Calculated properties

[HSE06] AuScTe2 (I-42d): heat of formation = -0.75 eV atom⁻¹
[LDA] NbCu (P4/mmm): heat of formation = 0.08 eV atom⁻¹
[PET-OMat-S (machine-learned potential)] CsHgAlCl6 (P312): heat of formation = -1.51 eV atom⁻¹
[r²SCAN] Cd2CrAl3O8 (R-3m): heat of formation = -2.59 eV atom⁻¹
[MACE-MPA-0 (machine-learned potential)] Zr5Sb (Cmmm) (remark: doubtful: it relaxed to a cell whose proportions differ from the given one's by over 8%): heat of formation = -0.27 eV atom⁻¹
[HSE06] Ca2AlGaN2 (I-4m2) (remark: doubtful: it includes the strain energy of another functional's geometry): heat of formation = -0.78 eV atom⁻¹
[r²SCAN] Mn2Rh5Cu (I4/mmm) (remark: not the ground state; doubtful: it includes the strain energy of another functional's geometry): heat of formation = -0.14 eV atom⁻¹
[LAK] NbRu5Ge4 (P4/mmm): heat of formation = -0.24 eV atom⁻¹
[HSE06] Cd2Pb2SSe2Te (Amm2) (remark: doubtful: it includes the strain energy of another functional's geometry): heat of formation = -0.48 eV atom⁻¹
[SCAN] CrB3 (R-3m) (remark: doubtful: it includes the strain energy of another functional's geometry): heat of formation = -0.23 eV atom⁻¹
[r2SCAN+rVV10] stannous bromide (P42/mnm): heat of formation = -0.98 eV atom⁻¹; vs measured: SnBr2 (Pnma): formation enthalpy = -63.6 kcal/mol (single crystal, 298 K)
[PET-OMat-S (machine-learned potential)] AgNi2Sn4 (R-3m): heat of formation = -0.16 eV atom⁻¹